ordered Cd0.5Hg0.5Te [P4/nmm] (2/2 superlattice) was studied in r2SCAN, where its ρ equals 8.280 g/cm³, its mean nearest-neighbour distance equals 3.013 Å, its lattice constant a equals 4.259 Å, its c-axis lattice parameter equals 12.56 Å, its mean interatomic distance between cadmium and its 6 nearest neighbouring atoms equals 3.018 Å and its mean interatomic distance between mercury and its 6 nearest neighbouring atoms equals 3.093 Å.

CNi [Cmcm] was studied in PBEsol+DMFT, where its largest lasting magnetic moment of any d shell in the paramagnetic regime equals 0.087 μB, its max. instantaneous d moment equals 1.037 μB and its mass enhancement m*/m equals 1.396.

Au5Cr [Cmmm] was studied in PBEsol, where its net magnetization equals 0.69 μB/atom.

Within v2-sregTM, an ultrathin sheet of As2STe2 is found to have a conduction band minimum below the vacuum level of 3.91 eV.

CrB-type SiY [Cmcm] was studied in r2SCAN, where its electronic density of states near the Fermi level (within about 0.4 eV) equals 0.493 states/eV per atom.

Within HSE06, Rb2AgP [Cmcm] is found to have a mean atomic volume of 31.9 Å3/atom.

Within rVV10, an ultrathin sheet of BrLuO (parallel-stacked bilayer, Br on top of Br) is found to have a conduction band minimum below the vacuum level of 3.53 eV.

Within SOGGA, BaCuSb [P6_3/mmc] is found to have a second-order elastic constant C44 of 32.64 GPa, a Poisson's ratio from the Hill-averaged bulk and shear moduli of 0.243, a speed of sound (longitudinal, polycrystalline) of 3.845 km/s, an isotropic aggregate VS of 2.241 km/s and a Debye characteristic temperature from elastic data of 244.7 K.

GeIrPdSiTi2 [P2_1] (2/2 superlattice) was studied in HSE06, where its computed Eg equals 0.00 eV.

Mo2CoNi [I4/mmm] was studied in HSE06, where its net magnetization equals 0.24 μB/atom.

AsCu3PY [P3m1] (1/1 superlattice) was studied in HSE06, where its computed Eg equals 0.00 eV.

Within MN15-L, AlPtW [P4/nmm] is found to have a computed Eg of 0.00 eV.